DFT results

The reaction Mg(OH)* + Cl* + H2O(g) → Mg(OH)2* + HCl(g) at a top Mg atom (originally bonded to 5 Cl) on MgCl2(10-14) facet (1.56 nm² cell) was studied in HSE06-D3(BJ)//r²SCAN+rVV10 (remark: not checked against measurements), where its reaction energy of the ligand's uptake equals 0.28 eV.
The reaction In* + en(g) → In(en)* (en = ethylenediamine) at a top In atom (originally bonded to 6 F) on InF3(01-12) facet (1.17 nm² cell) was studied in ωB97M-V//r²SCAN+rVV10 (remark: not checked against measurements), where its reaction energy of the ligand's uptake equals -2.40 eV.
The reaction Zr(Me2amd)* + F* + H(Me2amd)(g) → Zr(Me2amd)2* + HF(g) (Me2amd = N,N'-dimethylacetamidinate) at a top Zr atom (originally bonded to 6 F; already out on the surface, 6.4 Å from its lattice site) on fluorinated (-111) surface of monoclinic ZrO2 with 18.0 F atoms per nm² (in a rebuilt form of the surface, 1.33 nm² cell) was studied in r²SCAN+rVV10 (remark: not checked against measurements; includes a rearrangement of the surface; the last uptake includes an O atom's return to its site; the surface has many rebuilt forms, and lower ones may exist; the surface is metastable, as it has a lower form), where its reaction energy of the ligand's uptake equals -0.36 eV.
The reaction NiI* + Cl* + HI(g) → NiI2* + HCl(g) at the added Ni atom (originally bonded to 4 Cl) on NiCl2(10-14) with one added NiCl2 unit (1.44 nm² cell) was studied in ωB97M-V//r²SCAN+rVV10 (remark: not checked against measurements; a lower magnetic state may exist), where its reaction energy of the ligand's uptake equals -0.06 eV.
The reaction Al* + F* + SiI4(g) → AlI* + SiFI3(g) at a top Al atom (originally bonded to 5 F) on α-AlF3 (11-20) (1.39 nm² cell) was studied in r²SCAN+rVV10 (remark: not checked against measurements), where its reaction energy of the ligand's uptake equals -0.21 eV.
The reaction Ni* + PF3(g) → Ni(PF3)* at the added Ni atom (originally bonded to 3 Ni) on adatom on Ni(111) (1.30 nm² cell) was studied in RPBE//r²SCAN+rVV10 (remark: not checked against measurements; a state may be metastable), where its reaction energy of the ligand's uptake equals -0.87 eV.
Within ωB97M-V//r²SCAN+rVV10, the reaction Sn(tfac)3* + F* + Htfac(g) → Sn(tfac)4* + HF(g) (tfac = trifluoroacetylacetonate) at a top Sn atom (originally bonded to 6 F) on SnF4(001) facet (1.65 nm² cell) (remark: not checked against measurements; a state is an ion pair, not a neutral adsorbed molecule; a state may be metastable; crowded by its periodic images) is found to have a reaction energy of the ligand's uptake of 0.02 eV.
Within RPBE//r²SCAN+rVV10, the reaction Si(CF3COO)2* + CF3COOH(g) → Si(CF3COO)3* + H* (on O) at a top Si atom (originally bonded to 4 O) on amorphous SiO2 with 1.4 free OH groups per square nanometre (1.45 nm² cell) (remark: not checked against measurements; a state may be metastable; another Si also takes a fifth neighbour, which the equation doesn't show; one patch of a glass that a learned potential made; the site is in a strained three-membered ring; the surface is metastable, as it has a lower form) is found to have a reaction energy of the ligand's uptake of 1.02 eV.
Within RPBE//r²SCAN+rVV10, the reaction La(CF3COO)2* + F* + CF3COOH(g) → La(CF3COO)3* + HF(g) at a top La atom (originally bonded to 9 F) on LaF3(0001) facet (1.33 nm² cell) (remark: not checked against measurements) is found to have a reaction energy of the ligand's uptake of 0.51 eV.
Within r²SCAN+rVV10, the reaction ZrH2* + F* + H2(g) → ZrH3* + HF(g) at a top Zr atom (originally bonded to 6 F) on beta-ZrF4 (-111) (1.80 nm² cell) (remark: not checked against measurements) is found to have a reaction energy of the ligand's uptake of 2.03 eV.
Within ωB97M-V//r²SCAN+rVV10, the reaction HfI2* + F* + HI(g) → HfI3* + HF(g) at a top Hf atom (originally bonded to 6 F) on amorphous HfOF2 (1.39 nm² cell) (remark: not checked against measurements; a state may be metastable; one site of one small amorphous model) is found to have a reaction energy of the ligand's uptake of 0.60 eV.
The reaction CoCl2* + CO(g) → CoCl2(CO)* at a top Co atom (originally bonded to 5 O) on clean (100) surface of CoO (1.42 nm² cell) was studied in r²SCAN+rVV10 (remark: not checked against measurements; a state may be metastable; another spin state is close in energy; its electronic state is in doubt), where its reaction energy of the ligand's uptake equals -0.92 eV.